Calculations on the recoil ejection of O from the surface of O-modified TiN(100) (8.4 O nm⁻² added to the bare surface) (momentum imparted along the outward normal to the topmost atom, O, held to the surface by 2 O-Ti bonds, 0.71 nm² surface cell at 0 K) with r2SCAN+rVV10 on r2SCAN geometries (remark: not checked against measurements) yield an E_removal (neutral O to infinite separation, unrelaxed) of 8.81 eV. Calculations on the recoil ejection of HfBr from the surface of m-HfO₂(1̄11) surface, modified from bare by replacing O with 2 Br (0.8 nm⁻²) (outward kick normal to the surface on all of HfBr including shared ligands, 6 Hf-O and 1 Br-Hf bonds to the surface, Hf 2.67 Å below the highest atom, A = 1.31 nm², T = 0 K) with PBEsol on r2SCAN geometries (remark: not checked against measurements) yield a frozen-geometry removal energy E_rem of neutral HfBr of 21.51 eV. Calculations on the recoil ejection of AlCl3 from the surface of non-crystalline Al₂O₃ with OH, rearranged, then with added HCl at an areal density of 5.4 nm⁻² (surface-normal impulse toward the vacuum on all of AlCl₃, linked to the slab by 1 Al–O bond, its Al located 1.57 Å below the uppermost atom, 1.11 nm² cell at 0 K) with PBEsol on r2SCAN geometries (remark: not checked against measurements; a learned potential made the glass) yield a frozen-geometry removal energy E_rem of neutral AlCl₃ of 4.19 eV. Calculations on the recoil ejection of OH from the surface of hydroxylated wurtzite ZnO(0001), with 5.6 bridging OH per nm² (center-of-mass impulse on OH along the outward normal, with its O atom 0.96 Å below the highest atom and 3 O-Zn bonds to the substrate, cell area 1.08 nm², T = 0 K) with r2SCAN meta-GGA (remark: not checked against measurements; not converged with the k-mesh) yield a frozen-geometry removal energy E_rem of neutral OH of 4.30 eV. With PBEsol on r2SCAN geometries, we obtain for the recoil ejection of O from the surface of initially bare cubic TaN(100), then modified (N replaced by O: 5.2 per nm²) (momentum imparted along the outward normal to the topmost atom, O, held to the surface by 2 O-Ta bonds, 0.77 nm² surface cell at 0 K) (remark: not checked against measurements) an E_removal (neutral O to infinite separation, unrelaxed) of 8.65 eV. With HSE06 on r2SCAN geometries, we obtain for the recoil ejection of H from the surface of H-terminated Si(100)-(2×1) (one H per dimer atom) after addition of 2.5 HF per nm² (1.18 nm² slab at 0 K, H launched along the outward normal from 0.31 Å below the top atom, 1 bond to substrate Si) (remark: the same calculation in r2SCAN missed its lab check on differences between elements' cohesive energies) an E_removal (neutral H to infinite separation, unrelaxed) of 3.49 eV. With r2SCAN meta-GGA, we obtain for the recoil ejection of GeH from the surface of Ge(100)-(2×1), with one H on each dimer atom (kick 25° from the outward normal at a random open azimuth to the group GeH as a whole, which has 3 Ge-Ge bonds to the surface and whose Ge lies 1.45 Å below the highest atom, 1.28 nm² cell at 0 K) (remark: this method missed its lab check on differences between elements' cohesive energies) a frozen-geometry removal energy E_rem of neutral GeH of 5.84 eV. Calculations on the recoil ejection of S from the surface of one-layer MoS₂ bearing 5.7 added O atoms per nm² (kick along the outward normal to the S atom, which has 2 S-Mo and 1 S-S bonds to the surface and lies 4.55 Å below the highest atom, 1.40 nm² cell at 0 K) with r2SCAN+rVV10 on r2SCAN geometries (remark: not checked against measurements) yield an E_removal (neutral S to infinite separation, unrelaxed) of 5.16 eV. Calculations on the recoil ejection of Mo from the surface of (100) surface of molybdenum, initially bare, with 5.1 fluorine atoms added per square nanometer (kick along the outward normal to Mo, 9 Mo-Mo and 1 Mo-F bonds to the surface, 1.48 Å below the highest atom, 0.79 nm² cell at 0 K) with PBEsol on r2SCAN geometries (remark: the same calculation in r2SCAN missed its lab check on differences between elements' cohesive energies) yield an E_removal (neutral Mo to infinite separation, unrelaxed) of 8.42 eV. Calculations on the recoil ejection of SiHO2 from the surface of Si0.5Ge0.5(100)-(2×1), with one H on each dimer atom, then modified (added O: 6.5 per nm²) (kick along the outward normal to the group SiHO2 as a whole with ligands that it shared with its neighbours, which has 1 Si-O, 1 O-Ge and 1 O-Si bonds to the surface and whose Si lies 1.21 Å below the highest atom, 1.22 nm² cell at 0 K) with HSE06 on r2SCAN geometries (remark: not checked against measurements) yield a frozen-geometry removal energy E_rem of neutral SiHO₂ of 12.50 eV. With RPBE on r2SCAN geometries, we obtain for the recoil ejection of O from the surface of (110) surface of aluminum, initially bare, with 17.8 oxygen atoms added per square nanometer (momentum imparted along the outward normal to the topmost atom, O, held to the surface by 2 O-Al bonds, 0.90 nm² surface cell at 0 K) (remark: the same calculation in r2SCAN missed its lab check on differences between elements' cohesive energies) an E_removal (neutral O to infinite separation, unrelaxed) of 8.43 eV. With RPBE on r2SCAN geometries, we obtain for the recoil ejection of F from the surface of fluorinated bixbyite In2O3(111), with 10.1 F per nm² (F atom 0.39 Å below the topmost atom, with 2 F-In bonds to the surface, recoil along the outward surface normal, 1.78 nm² cell, 0 K) (remark: not checked against measurements) an E_removal (neutral F to infinite separation, unrelaxed) of 4.60 eV.